Calculations on BiBa2SbO6 [R-3] with WC yield a theoretical band gap of 1.86 eV.
Calculations on GaSc3N4 [I4/mmm] (in the unit cell of Sc3InN4) with MS0 yield a theoretical band gap of 1.22 eV.
Calculations on Ni2CuAl [Fm-3m] with HSE yield a theoretical band gap of 0.00 eV.
With Hartree-Fock, we obtain for ScBr2I [C2/m] (pressure: 2 GPa) a theoretical band gap of 9.57 eV.
Calculations on Mg2BaSeS2 [Immm] with HSE yield a theoretical band gap of 2.74 eV.
With HSE, we obtain for CdCu2SiS2Se2 [Fmm2] (pressure: 0.5 GPa) a theoretical band gap of 1.91 eV.
Calculations on AlSe [Pnnm] with HSE yield a theoretical band gap of 2.31 eV.
With HISS, we obtain for MoPt2-type Ni2Cr a theoretical band gap of 0.00 eV.